crystal  symmetry  method  remark  electron band mass [mₑ]
Mg3HgSe4  Cmmm  mBJ  -  0.30
PtMnBr6  R-3  r2SCAN+rVV10  -  1.40
Cs2SrCdBr6  Fm-3m  r2SCAN  -  0.35
Sn2Lu2O7  C2/m  PBEsol  -  0.38
HfSn2S5Se  Cm  MS1  -  0.86
AgK2SbO4  I-4  r2SCAN+D3(BJ)  -  0.41
In2Y2Se3S3  Cm  rVV10  -  0.20
IrKCs2H6  Fm-3m  r2SCAN  -  0.82
CaLiP  P-6m2  PBEsol  -  0.64
YScN2  Cmmm  r2SCAN  -  0.22
ZnMgGeO4  Cmc2_1  MS1  -  0.27
CaSrBa2S4  P2/m  LDA (VWN)  doubtful  0.43
AgBS2  I-42d  r2SCAN  -  0.37
NaKRbP  F-43m  PBEsol  -  0.13
HgInF3  Pm-3m  r2SCAN  -  0.70
SnHf3Ba4O12  P4/mmm  PBEsol  -  0.58